We ran rev-vdW-DF2 on the band of the antisymmetric C-H stretch of CH3 bonded to N (2 modes per cell) at the reacting site before the step NMe2* → MeN=CH2* + H* (earlier: NMe2 is adsorbed alone) on clean Mo(110) (lateral cell size 1.1 nm²) and found that its d_avg of the bonds involved in the stretching mode is 1.107 Å.
When Nb diffusion via vacancies in AlTi₂C [P6₃/mmc] (substituting for Al, as a complex with a vacant Al site) is calculated with RPBE on r²SCAN geometries (remark: not checked against measurements), the solute–vacancy binding energy (positive = attractive) is 0.07 eV.
When C_N in the TiN(001)–m-HfO₂(010)–TiN(001) capacitor stack with 7.5 surplus O per nm² (electrode surface layer at interface 1, local coordination 5×Ti, areal concentration 9.4×10¹³ cm⁻²) is calculated with DFT-PBEsol (remark: one site in one model), the Bader charge of the C atom is -1.54 e.
When aqueous [Sn(H3SiO4)2(OH)2(H2O)2] (octahedral, singlet, ligand bound by 2 O, protonated at O ×6; ligand, in any protonation state: silicate) is calculated with B3LYP-D4/C-PCM with no outer waters, the O–H bond length of the H with the most positive partial charge is 0.973 Å, the zero-point energy is 453.6 kJ mol⁻¹ and the CN(Sn) is 6.
When Os diffusion via vacancies in AlMo₃ [Pm3̄n] (Mo sublattice, paired with V_Mo, rich limits at the elemental references or the onset of spontaneous vacancy formation, other compounds not considered) is calculated with RPBE on r²SCAN geometries (remark: the same calculation in r2SCAN missed its lab check; an upper bound; diffusion in real samples may be far faster), the activation energy for diffusion including vacancy formation in the molybdenum-rich limit is 5.96 eV and the activation energy for diffusion including vacancy formation in the aluminum-rich limit is 5.65 eV.
We ran DFT (r2SCAN) on P on the In site neighboring P on the In site (P_{In}–P_{In}) in InP (Cs geometry, charge q = +2) (remark: the defect has a further local mode, which wasn't calculated; further local modes may be missing; may depend on the cell's size and k-points) and found that its mean P–P distance (4 P neighbours) at the defect P atom with the shorter distance to its nearest P is 2.261 Å, its mean distance from P to 3 P neighbours (for the defect's P with the longer distance to its nearest P) is 2.275 Å and its total spin moment m_spin is 0 Bohr magnetons.
When the aqueous [Bi(C₂H₄NO₂)(OH)(H₂O)₃]⁺ ion (pentagonal pyramidal, singlet, ligand bound by 1 amine N and 1 carboxyl O; ligand, in any protonation state: glycinate) is calculated with B3LYP-D4/C-PCM with no outer waters, the O–H bond length of the H with the most positive partial charge is 0.972 Å, the zero-point energy is 403.0 kJ mol⁻¹ and the CN(Bi) is 6.
When GaN [F4̄3m] ([111] tensile deformation with full transverse and shear relaxation) is calculated with DFT (r2SCAN), the interatomic distance of the most elongated Ga-N neighbor pair at 12.5% strain in tension is 2.188 Å, the interatomic distance of the most elongated Ga-N neighbor pair at 13.6% strain in tension is 2.230 Å, the interatomic distance of the most elongated Ga-N neighbor pair at 15% strain in tension is 2.285 Å and the interatomic distance of the most elongated Ga-N neighbor pair at 17.5% strain in tension is 2.435 Å.